crystal & symmetry & system & functional & remark & result \\
\hline
alpha-quartz SiO2 & #154 & pair made of an O interstitial and a Ge-for-Si substitution (O_i–Ge_Si), charge +1, spin 1/2, about C1 symmetry, nucleus: Si with 4 O at 1.57 to 1.76 Å, 2.47 Å from the atom with the most spin & HSE06 hybrid DFT & - & integrated spin magnetization in the atom's Voronoi volume -0.002 electrons; s contribution to the site's PAW-sphere spin magnetisation -0.001 electrons; p-orbital spin population in the atom's PAW sphere -0.002 electrons \\
the gas-phase reaction Al(EtCp)Cl2 → AlHCl2 + cyclo[C(CHCH3)CHCHCHCH] & - & - & RPBE//PBE0-D3(BJ) & the same calculation in ωB97M-V missed its lab check on main-group barriers; a bond opens before this saddle, over an unknown barrier & activation enthalpy at 298 K (one step) 157.4 kJ/mol \\
F⁻-induced Ge-Ge bond breaking in GeF3-GeH3 (a germanium cluster model) in water & - & 3 added explicit waters, c(etchant) = 1 mol/L, associative path instead of the lowest path located & ωB97M-V/SMD//B3LYP-D4 & this method missed its lab check; rough, as a constrained structure stands in for a saddle; ωB97M-V's barriers for Ge and SiGe are far above those from measured etch rates & ΔG‡(25 °C, largest rise from reactants or any earlier minimum) 146.7 kJ/mol \\
hydroxylated (0001) surface of α-Al2O3 with a bridging OH density of 15.3 nm⁻² & - & surface O atom (bonded to 2 Al, and to Mo of the adsorbate; 0.1 Å below the adsorbate-free surface's top heavy atom; one of 2 alike) beside the adsorbed product of the step O-H* + O-MoF5* → (O)2MoF4* + HF (earlier: MoF6 binds at O-H and loses F as HF), coverage = 0.73/nm2 & r2SCAN ΔSCF on r2SCAN+rVV10 geometries & its lab check passed, but had no case like this; the product may have lower forms & BE(O 1s) relative to E_vac of the surface prior to adsorption (single-line experimental calibration) 534.70 eV; O 1s binding energy shift relative to the substrate peak 0.46 eV; initial-state component of the O 1s binding energy shift with respect to the substrate line 1.06 eV; final-state relaxation term in BE(O 1s) − BE(substrate O 1s) -0.60 eV \\